Calculated properties

rev-vdW-DF2 predicts that As_Se (site 3 of 3) in ordered TiSe₁.₅Te₀.₅ in P3m1 (1 in 12) has a lattice constant a of 3.574 Å, a lattice constant c of 12.76 Å, a mean distance from the doped site to its 3 nearest neighbours of 2.523 Å and a change in volume per atom of 1.284 %.
PBE predicts that Sb substituting for Sn in SnGe2Si5 in R3m (1 in 4) has a lattice constant a of 4.033 Å, a lattice constant c of 39.20 Å, a mean distance from the doped site to its 4 nearest neighbours of 2.601 Å and a change in volume per atom of -0.163 %.
PBE predicts that V_Hf⁰ (site 3 of 3) in Hf₃Zr₂C₂N₃ in Cm (30-atom cell) has a mean outward shift of the defect site's first shell of neighbours of 0.128 Å and a largest shift of a host atom of 0.147 Å.
PBEsol gives Ag_Zn (site 5 of 5) in ordered Mg₀.₃₇₅Zn₀.₆₂₅O in P3m1 (1 in 15) a substitution energy of 3.84 eV.